First-principles data

We ran TASK on V_O–N complex near the a-ZrO2/a-SiO2 interface (at a depth of 1.2 Å in amorphous ZrO2 from interface 1) (remark: one site in one model; shallow levels aren't counted; the defect moves or rebonds away from this site; includes a wider rearrangement of the stack; a more oxidized form may be more stable) and found that its q(EF = E_VBM), a-ZrO2 is 5 e and its q at EF = E_CBM of amorphous ZrO2 is -1 e.